Hole carriers in glaserite-type ErK₃O₈V₂ (space group P3̄m1) was studied in r2SCAN + SOC, where its Seebeck coefficient at 900 K and a carrier concentration of 1e+18 cm⁻³ equals 854 uV/K, its Seebeck coefficient at 900 K and a carrier concentration of 1e+19 cm⁻³ equals 655 uV/K, its Seebeck coefficient at 900 K and a carrier concentration of 1e+20 cm⁻³ equals 457 uV/K and its Seebeck coefficient at 900 K and a carrier concentration of 1e+21 cm⁻³ equals 259 uV/K.
Within r2SCAN + SOC, conduction electrons in O₇P₂Pt (space group P2₁/c) is found to have a Seebeck coefficient at 900 K and a carrier concentration of 1e+18 cm⁻³ of -726 uV/K, a Seebeck coefficient at 900 K and a carrier concentration of 1e+19 cm⁻³ of -528 uV/K, a Seebeck coefficient at 900 K and a carrier concentration of 1e+20 cm⁻³ of -332 uV/K and a Seebeck coefficient at 900 K and a carrier concentration of 1e+21 cm⁻³ of -158 uV/K.
Hole carriers in calcium magnesium bismuth nitride (Ca₂MgBiN) (space group P4/mmm) was studied in HSE06 + SOC, where its Seebeck coefficient at 900 K and a carrier concentration of 1e+18 cm⁻³ equals 6 uV/K, its Seebeck coefficient at 900 K and a carrier concentration of 1e+19 cm⁻³ equals 16 uV/K, its Seebeck coefficient at 900 K and a carrier concentration of 1e+20 cm⁻³ equals 71 uV/K and its Seebeck coefficient at 900 K and a carrier concentration of 1e+21 cm⁻³ equals 50 uV/K.
Conduction electrons in BiOSbSr₄ (space group I4mm) was studied in HSE06 + SOC, where its Seebeck coefficient at 900 K and a carrier concentration of 1e+18 cm⁻³ equals -507 uV/K, its Seebeck coefficient at 900 K and a carrier concentration of 1e+19 cm⁻³ equals -315 uV/K and its Seebeck coefficient at 900 K and a carrier concentration of 1e+20 cm⁻³ equals -155 uV/K.
Within r2SCAN + SOC, hole carriers in ytterbium indium selenide (YbIn₂Se₄) (space group Cccm) (remark: The undoped crystal's own electrons and holes change the coefficient by 10 μV/K or more up to 10²¹ per cm³ at 300 K, up to 10²¹ at 600 K and up to 10²¹ at 900 K, and the second set's often at heavier doping and lower temperature too. Those values, of which some even have their sign reversed, hang on the overlap, and on giving electrons and holes the same relaxation time. r2SCAN can close a real gap. HSE06 gives these bands a gap of 0.88 eV; The holes are so heavy that they may hop rather than move in bands, which the calculation assumes) is found to have a Seebeck coefficient at 900 K and a carrier concentration of 1e+18 cm⁻³ of -75 uV/K, a Seebeck coefficient at 900 K and a carrier concentration of 1e+19 cm⁻³ of -75 uV/K, a Seebeck coefficient at 900 K and a carrier concentration of 1e+20 cm⁻³ of -76 uV/K and a Seebeck coefficient at 900 K and a carrier concentration of 1e+21 cm⁻³ of -85 uV/K.
Conduction electrons in Bi₃SbTe₆ (space group R3̄m) was studied in r2SCAN + SOC (remark: The undoped crystal's own electrons and holes change the coefficient by 10 μV/K or more up to 10¹⁹ per cm³ at 300 K, up to 10¹⁹ at 600 K and up to 10²⁰ at 900 K, and the second set's often at heavier doping and lower temperature too. Those values, of which some even have their sign reversed, hang on the gap, and on giving electrons and holes the same relaxation time. r2SCAN usually makes a gap too narrow. HSE06 gives these bands a gap of 0.12 eV), where its Seebeck coefficient at 900 K and a carrier concentration of 1e+18 cm⁻³ equals 8 uV/K, its Seebeck coefficient at 900 K and a carrier concentration of 1e+19 cm⁻³ equals -9 uV/K, its Seebeck coefficient at 900 K and a carrier concentration of 1e+20 cm⁻³ equals -98 uV/K and its Seebeck coefficient at 900 K and a carrier concentration of 1e+21 cm⁻³ equals -77 uV/K.
Hole carriers in calcium aluminum phosphide (Ca₅Al₂P₆) (space group Pbam) was studied in r2SCAN + SOC (remark: The undoped crystal's own electrons and holes change the coefficient by 10 μV/K or more up to 10¹⁹ per cm³ at 900 K, and the second set's often at heavier doping and lower temperature too. Those values hang on the gap, and on giving electrons and holes the same relaxation time. r2SCAN usually makes a gap too narrow. HSE06 gives these bands a gap of 1.19 eV), where its Seebeck coefficient at 900 K and a carrier concentration of 1e+18 cm⁻³ equals 182 uV/K, its Seebeck coefficient at 900 K and a carrier concentration of 1e+19 cm⁻³ equals 438 uV/K, its Seebeck coefficient at 900 K and a carrier concentration of 1e+20 cm⁻³ equals 260 uV/K and its Seebeck coefficient at 900 K and a carrier concentration of 1e+21 cm⁻³ equals 51 uV/K.
Hole carriers in strontium gallium oxide (SrGa₂O₄) (space group P2₁/c) was studied in r2SCAN + SOC (remark: The holes are so heavy that they may hop rather than move in bands, which the calculation assumes), where its Seebeck coefficient at 900 K and a carrier concentration of 1e+18 cm⁻³ equals 869 uV/K, its Seebeck coefficient at 900 K and a carrier concentration of 1e+19 cm⁻³ equals 671 uV/K, its Seebeck coefficient at 900 K and a carrier concentration of 1e+20 cm⁻³ equals 472 uV/K and its Seebeck coefficient at 900 K and a carrier concentration of 1e+21 cm⁻³ equals 275 uV/K.
Within HSE06 + SOC, hole carriers in Ba₂O₂SeTeZn₂ (space group P3m1) is found to have a Seebeck coefficient at 900 K and a carrier concentration of 1e+18 cm⁻³ of 523 uV/K, a Seebeck coefficient at 900 K and a carrier concentration of 1e+19 cm⁻³ of 325 uV/K and a Seebeck coefficient at 900 K and a carrier concentration of 1e+20 cm⁻³ of 136 uV/K.
Within r2SCAN + SOC, conduction electrons in Lu₂O₇Si₂ (space group P2₁/c) is found to have a Seebeck coefficient at 900 K and a carrier concentration of 1e+18 cm⁻³ of -541 uV/K, a Seebeck coefficient at 900 K and a carrier concentration of 1e+19 cm⁻³ of -344 uV/K and a Seebeck coefficient at 900 K and a carrier concentration of 1e+20 cm⁻³ of -162 uV/K.
Hole carriers in zinc gallium aluminum selenide (ZnGaAlSe₄) (space group I4̄) was studied in r2SCAN + SOC, where its Seebeck coefficient at 900 K and a carrier concentration of 1e+18 cm⁻³ equals 736 uV/K, its Seebeck coefficient at 900 K and a carrier concentration of 1e+19 cm⁻³ equals 538 uV/K, its Seebeck coefficient at 900 K and a carrier concentration of 1e+20 cm⁻³ equals 342 uV/K and its Seebeck coefficient at 900 K and a carrier concentration of 1e+21 cm⁻³ equals 168 uV/K.
Within HSE06 + SOC, conduction electrons in trechmannite AgAsS₂ is found to have a Seebeck coefficient at 900 K and a carrier concentration of 1e+18 cm⁻³ of -722 uV/K, a Seebeck coefficient at 900 K and a carrier concentration of 1e+19 cm⁻³ of -523 uV/K, a Seebeck coefficient at 900 K and a carrier concentration of 1e+20 cm⁻³ of -324 uV/K and a Seebeck coefficient at 900 K and a carrier concentration of 1e+21 cm⁻³ of -112 uV/K.
Electrons in Fe2P-type Pt2Ge (space group P-62m) was studied in r2SCAN + SOC (remark: The undoped crystal's own electrons and holes change the coefficient by 10 μV/K or more up to 10²¹ per cm³ at 300 K, up to 10²¹ at 600 K and up to 10²¹ at 900 K, and the second set's often at heavier doping and lower temperature too. Those values, of which some even have their sign reversed, hang on the overlap, and on giving electrons and holes the same relaxation time. HSE06 gives these bands no gap), where its Seebeck coefficient at 900 K and a carrier concentration of 1e+18 cm⁻³ equals 8 uV/K, its Seebeck coefficient at 900 K and a carrier concentration of 1e+19 cm⁻³ equals 8 uV/K, its Seebeck coefficient at 900 K and a carrier concentration of 1e+20 cm⁻³ equals 8 uV/K and its Seebeck coefficient at 900 K and a carrier concentration of 1e+21 cm⁻³ equals 8 uV/K.
Within r2SCAN + SOC, conduction electrons in ordered Ga₀.₅Al₀.₅N (space group P3m1) is found to have a Seebeck coefficient at 900 K and a carrier concentration of 1e+18 cm⁻³ of -459 uV/K, a Seebeck coefficient at 900 K and a carrier concentration of 1e+19 cm⁻³ of -265 uV/K and a Seebeck coefficient at 900 K and a carrier concentration of 1e+20 cm⁻³ of -103 uV/K.
Within r2SCAN + SOC, hole carriers in cesium palladium hydride (Cs₃PdH₅) (space group P4/mbm) is found to have a Seebeck coefficient at 900 K and a carrier concentration of 1e+18 cm⁻³ of 611 uV/K, a Seebeck coefficient at 900 K and a carrier concentration of 1e+19 cm⁻³ of 414 uV/K, a Seebeck coefficient at 900 K and a carrier concentration of 1e+20 cm⁻³ of 224 uV/K and a Seebeck coefficient at 900 K and a carrier concentration of 1e+21 cm⁻³ of 76 uV/K.
Conduction electrons in intermetallic LaAuSn (space group P6₃mc) was studied in r2SCAN + SOC (remark: The undoped crystal's own electrons and holes change the coefficient by 10 μV/K or more up to 10²¹ per cm³ at 300 K, up to 10²¹ at 600 K and up to 10²¹ at 900 K, and the second set's often at heavier doping and lower temperature too. Those values, of which some even have their sign reversed, hang on the overlap, and on giving electrons and holes the same relaxation time. r2SCAN can close a real gap), where its Seebeck coefficient at 900 K and a carrier concentration of 1e+18 cm⁻³ equals 5 uV/K, its Seebeck coefficient at 900 K and a carrier concentration of 1e+19 cm⁻³ equals 3 uV/K, its Seebeck coefficient at 900 K and a carrier concentration of 1e+20 cm⁻³ equals -14 uV/K and its Seebeck coefficient at 900 K and a carrier concentration of 1e+21 cm⁻³ equals -97 uV/K.